* monoclinic ordered Sc0.125Al0.875N (Cm), Pt substituting for Sc, an ordered alloy: DFT-HSE06 distance from the Pt atom to its nearest neighbour, N (charge -3) 2.07 Å, displacement of the Pt atom from the lattice site (charge -3) 0.62 Å
* hydroxylated (0001) surface of α-Al2O3 at a bridging OH coverage of 15.3 nm⁻², band of the antisymmetric C-H stretch of CH3 bonded to Si (6 modes per cell) at the reacting site before the step O-SiMe3* + AlMe3 → O-AlMe2* + SiMe4 (earlier: SiMe3(NMe2) binds at O-H and loses NMe2 as HNMe2), 1.4 nm² cell: rev-vdW-DF2 (remark: not checked against measurements) infrared intensity (per cell, field normal to the surface) 30 km/mol
* Si-Si oxidation in Si(OH)3-Si(SiH3)2GeH3 (SiGe model cluster) by H2O2(aq), 3 further explicit waters, etchant at 1 mol/L, multistep oxidation: ωB97M-V/SMD//B3LYP-D4 (remark: this method missed its lab check) Gibbs energy barrier at 25 °C (largest rise from the reactants or any minimum reached first) 104.9 kJ/mol, log10 of the Eyring rate per bond in s⁻¹ (25 °C, 1 mol/L of etchant) -5.6, log10 of the second-order Eyring rate constant per bond in L mol⁻¹ s⁻¹ (25 °C, dilute limit) -5.6
* MoI4(a) → MoI3(a) + I(a) on the Mo(110) surface with a preadsorbed zinc density of 14.3 atoms/nm², 1.12 nm² cell: optB88-vdW//rev-vdW-DF2 (remark: the same calculation in rev-vdW-DF2 missed its lab check on clean surfaces' barriers) activation barrier from the adsorbed reactant 0.32 eV, energy of the transition state relative to the gas-phase reactant -2.61 eV
* amorphous mixed oxide of indium, gallium and zinc in the atomic proportions 1:4:1, In atom (bonded to 6 O; 3.69 Å from the defect) at an O vacancy (charge +2; the missing O was bonded to 1 In, 2 Ga and 1 Zn; nearest metals Ga at 1.9 Å, Zn at 2.2 Å, In at 2.3 Å, Ga at 2.4 Å and Ga at 3.5 Å): LAK on r2SCAN geometries (remark: such values missed their lab check, which had only other elements; a learned potential made the glass; includes a lasting rearrangement of the glass; the sign means little, as η is near 1) quadrupole coupling C_Q of ¹¹⁵In 227 MHz
* hydroxylated (101) face of α-cristobalite SiO2 with 4.9 OH nm⁻² present as single silanols, band of the Si-O stretch of O bonded to Hf and Si (mixed with the bend of OH bonded to Hf and Si; Hf-O stretch of O bonded to Hf and Si; one mode per cell) at the reacting site before the step O-HfCl(OH)2* + H2O → O-Hf(OH)3* + HCl (earlier: HfCl4 binds at O-H and loses Cl as HCl, then H2O replaces the grafted group's Cl with OH, releasing HCl (twice)), 1.6 nm² cell: DFT-PBEsol mean length of the stretching bonds 1.627 Å
* Ge(111), with one H on each top Ge atom, ordered monolayer of the alkyne C20H38 (Ge-H* + R-C≡CH → Ge-CH=CHR*, R = octadecyl), 3.61 molecules per nm², 1 per cell: BEEF-vdW on rev-vdW-DF2 geometries (remark: this kind of calculation missed its lab check; such changes were mostly too negative) change in work function on coating (the step in the vacuum level, with no band bending) -0.87 eV
* indium phosphide, complex of a P-on-In antisite defect and C substituting for P, charge +1, C3v symmetry, local vibrational mode: the 3rd highest of 8 found about its light atoms: DFT-r2SCAN (remark: further local modes may be missing; may lie within the host's longitudinal optical band) harmonic wavenumber 348 cm-1, harmonic wavenumber (64-site cell, one k-point) 348 cm-1, harmonic wavenumber (¹³C in place of ¹²C at the defect's C) 347 cm-1
* (110) surface of CuCl, reaction Cu* + Cl* + CH3SH(g) → Cu vacancy + Cu(SCH3)(g) + HCl(g) at a top Cu atom (originally bonded to 3 Cl), 1.60 nm² cell: r2SCAN+rVV10 (remark: this method missed its lab check on which materials etch; the whole slab distorted, so it may not be the real surface) overall reaction energy per atom removed 3.35 eV
* Pd substituting for one Mo atom at a depth of 1.7 Å in Si-terminated hexagonal MoSi2(10-11): RPBE on rescaled rev-vdW-DF2 geometries (remark: the same calculation in rev-vdW-DF2 missed its lab check on pure metals) substitution energy (Pd taken from solid Pd, Mo returned to solid Mo) 0.67 eV, segregation energy (from the like site 4.6 Å deep, negative if this site is favored) -0.71 eV
* cubic yttrium oxide, complex of Zr substituting for Y and Ca substituting for Y, charge +1, spin 1/2, on the Y site with 6 O at a mean 2.28 Å and the Y site with 6 O at a mean 2.28 Å, about C1 symmetry, nucleus: O with 4 Y at 2.22 to 2.37 Å, 2.98 Å from the atom with the most spin: DD-PBE0 on HSE06 geometries isotropic ¹⁷O hyperfine coupling a -6.99 MHz, axial ¹⁷O hyperfine coupling b (A∥ = a + 2b) -6.98 MHz, quadrupole coupling eQVzz/h of ¹⁷O 1.03 MHz, net spin on the atom (in its Voronoi cell) 0.038 electrons
* Cl-for-O substitution in amorphous Ga-Zn oxide with 1 Ga to every 1 Zn, at an O site originally bonded to Ga at 1.85 Å, Ga at 1.89 Å, Zn at 1.97 Å, Fermi level at the conduction band minimum, against ½Cl2 and ½O2: DFT-r2SCAN (remark: a learned potential made the glass; not checked against measurements; one site in one model; includes a lasting rearrangement of the glass) formation energy (charge -1) 2.99 eV
* the reaction Ru(Me-amd)2(CO)2* → Ru(Me-amd)2(CO)* + CO* on Ru(10-15) precovered with 5.9 CH3 per nm², 1.69 nm² cell, Me-amd: N,N'-dimethylacetamidinate: RPBE//rev-vdW-DF2 (remark: the saddle has no imaginary mode on a rigid slab; the layer rearranges into a higher form than its reference, and a lower one may exist; the search may have missed a lower arrangement of the layer) energy of the transition state relative to the gas-phase reactant 3.82 eV, energy of the transition state less that on the clean surface, both relative to the gas 5.21 eV
* HF-induced splitting of Ga(OH)2(H2O)-PH2 (GaP model cluster) at its Ga–P bond under aqueous conditions, no further explicit waters, etchant at 1 mol/L, a path on which the metal first binds the new group: PBE0-D3(BJ)/SMD//B3LYP-D4 (remark: this method missed its lab check; in ωB97M-V/SMD it lies below a neighboring minimum, so is no barrier from that side; includes the metal's uptake of water; the metal may hold too few waters) Gibbs energy of the third transition state relative to the separated reactants (Ga-P breaks, 25 °C) -22.6 kJ/mol
* indium gallium oxide (amorphous, 2 In per 1 Ga), O atom (neighbours Ga at 1.89 Å (which has 4 O), Ga at 2.02 Å (5 O), In at 2.19 Å (7 O), In at 2.23 Å (6 O)), defect-free, quenched sample 2, 1 eV broadening, energy scale calibrated to ZnO's measured peak: LAK with a full core hole on r2SCAN geometries (remark: not checked against measurements; a learned potential made the glass) peak cross-section of the O K-edge absorption (1st of 4 peaks) 0.99 Mb, peak cross-section of the O K-edge absorption (2nd of 4 peaks) 0.70 Mb, peak cross-section of the O K-edge absorption (3rd of 4 peaks) 0.85 Mb, peak cross-section of the O K-edge absorption (4th of 4 peaks) 0.33 Mb
* gaseous RuCl2Br, name: bromodichlororuthenium: G0W0@ωB97X-D3(BJ)//ωB97X-D3(BJ) (remark: not checked against measurements) binding energy of occupied level 19 (counted from the highest, with levels of like energy grouped) 15.0 eV, binding energy of occupied level 20 (counted from the highest, with levels of like energy grouped) 24.5 eV, binding energy of occupied level 21 (counted from the highest, with levels of like energy grouped) 24.9 eV, binding energy of occupied level 22 (counted from the highest, with levels of like energy grouped) 25.4 eV
* amorphous In-Ga-Zn oxide (In:Ga:Zn = 5:1:6), O atom (bonded to 3 In and 1 Zn; 3.66 Å from the defect) at an O vacancy (charge 0; the missing O was bonded to 1 In, 1 Ga and 2 Zn; nearest metals Ga at 1.4 Å, Zn at 1.6 Å, Zn at 1.7 Å, In at 2.7 Å and Zn at 3.3 Å): LAK on r2SCAN geometries (remark: such values missed their lab check; a learned potential made the glass) quadrupole coupling C_Q of ¹⁷O -1.66 MHz
* amorphous HfO2 on amorphous In3GaZn2O8, Zn atom (bonded to 5 O at 1.97 to 2.08 Å; bonded to the added O; 0.4 Å into the amorphous In3GaZn2O8 from the interface) at interstitial O (charge -2; 0.8 Å into the amorphous In3GaZn2O8 from the interface) in a stack: r2SCAN ΔSCF on HSE06 geometries (remark: atoms' shifts narrowly missed their lab check; one small model of the interface; includes a wider rearrangement of the stack) core-level Zn 2p binding-energy shift (relative to the mean line inside the amorphous In3GaZn2O8 without the defect) -0.58 eV
* wurtzite AlN alloyed with Zn and Hf at 16.7% and 16.7% of the cation sites, respectively, (0001) film at 0% biaxial strain, one quasi-random Al32Zn8Hf8N48 cell, lowest unconstrained path found for polarization reversal in 48 formula units: r2SCAN+rVV10 (remark: not checked against measurements) switching barrier 74.5 meV per formula unit
* 4H-silicon carbide, Re substituting for Si, 4H polytype, charge 0, spin 1/2, on the hexagonal site of Si, about Cs symmetry, nucleus: Si with 4 C at 1.88 to 1.90 Å, 3.12 Å from the atom with the most spin, mean of 2 alike: DD-PBE0 on HSE06 geometries (remark: a mean over unlike nuclei or directions; the isotropic part lacks core polarization) isotropic ²⁹Si hyperfine coupling a -10.5 MHz, axial ²⁹Si hyperfine coupling b (A∥ = a + 2b) -1.37 MHz
* wurtzite AlN alloyed with Ga and Y at 12.5% and 12.5% of the cation sites, respectively, stress-free, one quasi-random Al36Ga6Y6N48 cell, uniform polarization reversal through the layered hexagonal structure: DFT-PBEsol (remark: not checked against measurements) switching barrier 203.5 meV per formula unit, energy of the reversed state relative to the start, with the dopants left in place -1.8 meV per formula unit
* SiH3N(CH3)2 adsorbed on Ru/Si-terminated CsCl-type RuSi(110) precovered with 14.4 Si per nm², 0.97 nm² cell: r2SCAN+rVV10//rev-vdW-DF2 (remark: the same calculation in rev-vdW-DF2 missed its lab check on clean surfaces) adsorption energy (negative if bound) -0.72 eV
* Si(100)-(2×1), with one OH and one H on each dimer, and every OH on the same side of the row, band of the O-H stretch of OH bonded to Si (one mode per cell) at the reacting site before the step O-H* + O-MoO2Cl* → (O)2MoO2* + HCl (earlier: MoO2Cl2 binds at O-H and loses Cl as HCl), 1.2 nm² cell: DFT-PBEsol (remark: another conformer than in r2SCAN+rVV10) harmonic wavenumber 3690 cm-1
* amorphous mixed oxide of indium, gallium and zinc in the atomic proportions 2:1:1, O atom (bonded to 4 In; 2.50 Å from the defect) at an O vacancy with one H 2.6 Å away (charge -1; as H on metal; the missing O was bonded to 3 In; the metals nearest to the vacant site are In at 1.7 Å, In at 1.8 Å, In at 2.3 Å, In at 3.1 Å and Ga at 3.4 Å): DFT-r2SCAN (remark: not checked against measurements; a learned potential made the glass; it may ionize in a larger cell; metals trap two of the electrons, and in HSE06 such forms are almost never as stable as charge +1; without the cell's charged background, about 0.2 eV higher per unit of positive charge; with the core hole its sign may differ) initial-state O 1s binding-energy shift (relative to its element's mean in the defect-free film) -0.13 eV, initial-state O 1s binding-energy shift (relative to the same atom without the defect) -0.43 eV
* beta-gallium oxide (C2/m), complex of Mg substituting for Ga and Be substituting for Ga, charge -1, spin 1/2, on the Ga site with 4 O at a mean 1.84 Å and the Ga site with 6 O at a mean 2.00 Å, about C1 symmetry, nucleus: Ga with 4 O at 1.81 to 1.91 Å, 1.91 Å from the atom with the most spin: DD-PBE0 on HSE06 geometries quadrupole coupling eQVzz/h of ⁶⁹Ga 29.2 MHz, net spin on the atom (in its Voronoi cell) -0.007 electrons
* ligand substitution in aqueous medium ([Zr(OH)4(H2O)2] + C6H5NO2 ⇄ [Zr(C6H4NO2)(OH)3(H2O)] + 2 H2O), ligand, in any protonation state: picolinate: PBE0-D3(BJ)/SMD//B3LYP-D4 with 12 explicit outer waters (remark: not checked against measurements, and ωB97M-V/SMD's mean absolute error on binding constants is 2.5 log units) log10 of the equilibrium constant at 25 °C 8.1
* hexagonal pentatitanium trisilicide (P63/mcm), K diffusion by exchange with a vacancy, on Ti's site, paired with a vacancy of Ti, rich limits set by the pure elements or spontaneous vacancies, ignoring other compounds: RPBE on r2SCAN geometries (remark: the same calculation in r2SCAN missed its lab check; diffusion in real samples may be far faster) activation energy of diffusion with equilibrium vacancies (Ti-rich) 4.89 eV, activation energy of diffusion with equilibrium vacancies (Si-rich) 3.69 eV
* amorphous In-Ga-Zn oxide (In:Ga:Zn = 3:2:1), O atom (bonded to 2 In and 1 Ga; to 3 In and 1 Ga without the defect; 3.86 Å from the defect) at an O vacancy with one H 2.3 Å away (charge -1; as H on metal; the missing O was bonded to 2 In and 2 Ga; the metals nearest to the vacant site are In at 1.8 Å, Ga at 2.2 Å, In at 2.4 Å, Ga at 2.4 Å and In at 2.8 Å): DFT-r2SCAN (remark: not checked against measurements; a learned potential made the glass; metals trap two of the electrons, and in HSE06 such forms are almost never as stable as charge +1; without the cell's charged background, about 0.2 eV higher per unit of positive charge; with the core hole its sign may differ) initial-state O 1s binding-energy shift (relative to its element's mean in the defect-free film) 0.19 eV, initial-state O 1s binding-energy shift (relative to the same atom without the defect) -0.11 eV
* CH2CHCHCH2* → CH2CHCHCH* + H* on Ir(100): rev-vdW-DF2 (remark: not checked against measurements) reaction energy (each species adsorbed separately) -0.30 eV
* indium zinc oxide (amorphous, 1 In per 2 Zn), Zn atom (bonded to 5 O at 1.93 to 2.31 Å), defect-free, quenched sample 4: HSE06 on r2SCAN geometries (remark: such values missed their lab check; a learned potential made the glass) quadrupole coupling C_Q of ⁶⁷Zn -17.5 MHz
* polar Pca2_1 ZrO2(001) slab between the (110) faces of two tungsten electrodes shorted together, 8 cation planes thick, bcc W strained to fit the film, abrupt single-domain model, polarization counted from cubic fluorite, with 1/2 H added for each outermost cation at its top interface, at the top electrode: RPBE on r2SCAN+rVV10 geometries (remark: the same calculation in r2SCAN+rVV10 missed its lab check; includes any change in the interface's bonding) change in the electron barrier on polarization switching (pointing away from the electrode minus toward it) -0.18 eV
* gallium zinc oxide (amorphous, 2 Ga per 1 Zn), Zn atom (bonded to 4 O; 3.82 Å from the defect) at interstitial H (charge +1; as a hydroxyl; nearest metals Zn at 2.3 Å, Ga at 2.4 Å, Zn at 2.5 Å, Ga at 2.7 Å and Ga at 3.2 Å): LAK on r2SCAN geometries (remark: such values missed their lab check; a learned potential made the glass; includes a lasting rearrangement of the glass) quadrupole coupling C_Q of ⁶⁷Zn 23.3 MHz